Computed values

compound & system & method & remark & result \\
\hline
α-Al2O3 (surface orientation (0001), no adsorbates) & ordered monolayer of the thiol C11H24OS (R-SH → RS* + H*, R = 11-hydroxyundecyl, H* on a surface anion), 1-molecule cell, 2.56 molecules/nm² & optB88-vdW on rev-vdW-DF2 geometries & not checked against measurements & reaction energy per molecule (from the uncoated surface and the gas, negative if favourable) -2.72 eV \\
bare monoclinic HfO2(-111) & ordered monolayer of the phosphonic acid C11H25O4P (R-PO(OH)2 → RPO3H* + H*, R = 11-hydroxyundecyl, H* on a surface anion), 2.29 molecules per nm², 1 per cell & optB88-vdW on rev-vdW-DF2 geometries & not checked against measurements; protons moved, so the layer isn't quite the equation's product & reaction energy per molecule (from the uncoated surface and the gas, negative if favourable) -4.86 eV \\
bare Cu(111) & ordered monolayer of the phosphonic acid C6H6F9O3P (R-PO(OH)2 → RPO3H* + ½ H2, R = 1H,1H,2H,2H-perfluorohexyl), 2.6 molecules per nm², 1 per cell & r2SCAN+rVV10 on rev-vdW-DF2 geometries & not checked against measurements & reaction energy per molecule (from the uncoated surface and the gas, negative if favourable) -1.72 eV; work function of the uncoated surface 4.97 eV \\
bare (10-10) surface of GaN & ordered monolayer of the thiol C8H18S (R-SH → RS* + H*, R = octyl, H* on a surface anion), 2-molecule cell, 4.06 molecules/nm² & r2SCAN+rVV10 on rev-vdW-DF2 geometries & not checked against measurements & reaction energy per molecule (from the uncoated surface and the gas, negative if favourable) -3.51 eV \\
bare (111) surface of Cu2O & ordered monolayer of the phosphonic acid C12H24F3O3P (R-PO(OH)2 → RPO3H* + H*, R = 12,12,12-trifluorododecyl, H* on a surface anion), 2-molecule cell, 2.15 molecules/nm² & BEEF-vdW on rev-vdW-DF2 geometries & not checked against measurements; a non-stoichiometric surface may be more stable; a proton has passed between the heads, so the equation gives their average form; includes a rearrangement of the surface & reaction energy per molecule (from the uncoated surface and the gas, negative if favourable) -2.64 eV \\
bare (001)-oriented monoclinic WO3 surface & ordered monolayer of the phosphonic acid C10H6F17O3P (R-PO(OH)2 → RPO3H* + H*, R = 1H,1H,2H,2H-perfluorodecyl, H* on a surface anion), 2-molecule cell, 3.69 molecules/nm² & rev-vdW-DF2 & not checked against measurements; protons moved, so the layer isn't quite the equation's product & reaction energy per molecule (from the uncoated surface and the gas, negative if favourable) -2.65 eV; reaction energy per area (from the uncoated surface and the gas, negative if favourable) -9.8 eV/nm² \\
bare rutile TiO2(110) & ordered monolayer of the thiol C18H38S (R-SH → RS* + H*, R = octadecyl, H* on a surface anion), 2-molecule cell, 3.49 molecules/nm² & BEEF-vdW on rev-vdW-DF2 geometries & not checked against measurements; sensitive to the slab's thickness; protons moved, so the layer isn't quite the equation's product & reaction energy per molecule (from the uncoated surface and the gas, negative if favourable) -1.50 eV \\
Si(111), with one H on each top Si atom & ordered monolayer of the alkyne C12H5F17 (Si-H* + R-C≡CH → Si-CH=CHR*, R = 1H,1H,2H,2H-perfluorodecyl), 2.23 molecules per nm², 2 per cell & BEEF-vdW on rev-vdW-DF2 geometries & not checked against measurements & reaction energy per molecule (from the uncoated surface and the gas, negative if favourable) -2.62 eV \\
pristine Rh(111) & ordered monolayer of the thiol C18H38S (R-SH → RS* + ½ H2, R = octadecyl), 1-molecule cell, 5.36 molecules/nm² & BEEF-vdW on rev-vdW-DF2 geometries & not checked against measurements & reaction energy per molecule (from the uncoated surface and the gas, negative if favourable) -2.75 eV; work function of the uncoated surface 5.37 eV \\
pristine Mo(110) & ordered monolayer of the alkyne C14H26 (R-C≡CH → RCC* + ½ H2, R = dodecyl), 1-molecule cell, 4.77 molecules/nm² & BEEF-vdW on rev-vdW-DF2 geometries & not checked against measurements & reaction energy per molecule (from the uncoated surface and the gas, negative if favourable) -3.67 eV; work function of the uncoated surface 4.79 eV \\
pristine Ni(111) & ordered monolayer of the thiol C2H6S (R-SH → RS* + ½ H2, R = ethyl), 1-molecule cell, 4.81 molecules/nm² & BEEF-vdW on rev-vdW-DF2 geometries & not checked against measurements & reaction energy per molecule (from the uncoated surface and the gas, negative if favourable) -1.21 eV; work function of the uncoated surface 5.28 eV \\
bare TiN(100) & ordered monolayer of the alkyne C10H18 (R-C≡CH → RCC* + ½ H2, R = octyl), 3.2 molecules per nm², 2 per cell & optB88-vdW on rev-vdW-DF2 geometries & not checked against measurements & reaction energy per molecule (from the uncoated surface and the gas, negative if favourable) -1.23 eV \\
bare Ru(0001) & ordered monolayer of the phosphonic acid C8H19O3P (R-PO(OH)2 → RPO3H* + ½ H2, R = octyl), 3.97 molecules per nm², 1 per cell & optB88-vdW on rev-vdW-DF2 geometries & not checked against measurements & reaction energy per molecule (from the uncoated surface and the gas, negative if favourable) -2.96 eV \\
α-quartz SiO2(0001) with 9.7 geminal silanols per nm² & ordered monolayer of the silanetriol C12H25F3O3Si (O-H* + R-Si(OH)3 → O-Si(OH)2R* + H2O, R = 12,12,12-trifluorododecyl), 3.25 molecules per nm², 2 per cell & optB88-vdW on rev-vdW-DF2 geometries & not checked against measurements; the silanes aren't cross-linked & reaction energy per molecule (from the uncoated surface and the gas, negative if favourable) -1.96 eV \\
pristine Ag(111) & ordered monolayer of the thiol C8H18S (R-SH → RS* + ½ H2, R = octyl), 1-molecule cell, 4.63 molecules/nm² & BEEF-vdW on rev-vdW-DF2 geometries & not checked against measurements; without the metal adatoms that real thiolates bind & reaction energy per molecule (from the uncoated surface and the gas, negative if favourable) -0.84 eV \\
bare W(110) & ordered monolayer of the phosphonic acid C12H27O3P (R-PO(OH)2 → RPO3* + H2, R = dodecyl), 4.72 molecules per nm², 1 per cell & optB88-vdW on rev-vdW-DF2 geometries & not checked against measurements & reaction energy per molecule (from the uncoated surface and the gas, negative if favourable) -4.88 eV \\
pristine Pt(111) & ordered monolayer of the thiol C8H18S (R-SH → RS* + ½ H2, R = octyl), 1-molecule cell, 5 molecules/nm² & BEEF-vdW on rev-vdW-DF2 geometries & not checked against measurements & reaction energy per molecule (from the uncoated surface and the gas, negative if favourable) -1.39 eV; work function of the uncoated surface 5.92 eV \\
pristine Co(0001) & ordered monolayer of the thiol C8H18S (R-SH → RS* + ½ H2, R = octyl), 2-molecule cell, 5.44 molecules/nm² & optB88-vdW on rev-vdW-DF2 geometries & not checked against measurements & reaction energy per molecule (from the uncoated surface and the gas, negative if favourable) -2.55 eV \\
pristine Au(111) & ordered monolayer of the thiol C18H38S (R-SH → RS* + ½ H2, R = octadecyl), 2-molecule cell, 5.49 molecules/nm² & optB88-vdW on rev-vdW-DF2 geometries & not checked against measurements; without the metal adatoms that real thiolates bind; without the herringbone reconstruction & reaction energy per molecule (from the uncoated surface and the gas, negative if favourable) -2.49 eV \\
bare Ta(110) & ordered monolayer of the thiol C2H6S (R-SH → RS* + ½ H2, R = ethyl), 4.35 molecules per nm², 1 per cell & BEEF-vdW on rev-vdW-DF2 geometries & not checked against measurements & reaction energy per molecule (from the uncoated surface and the gas, negative if favourable) -2.55 eV; work function of the uncoated surface 5.01 eV \\
bare monoclinic ZrO2(-111) & ordered monolayer of the carboxylic acid C5H10O2 (R-COOH → RCOO* + H*, R = butyl, H* on a surface anion), 2.25 molecules per nm², 1 per cell & BEEF-vdW on rev-vdW-DF2 geometries & not checked against measurements & reaction energy per molecule (from the uncoated surface and the gas, negative if favourable) -2.23 eV \\